Crystal & System & Functional & Remark & ΔE of reaction with adsorbates at infinite separation [eV] \\
\hline
HCOOH* → COOH* + H* on Ru(0001) with 1.3 chd per nm² & 1.59 nm² cell, chd: 1,3-cyclohexadiene & r²SCAN+rVV10//rev-vdW-DF2 & not checked against measurements; the search may have missed a lower arrangement of the layer & -0.91 \\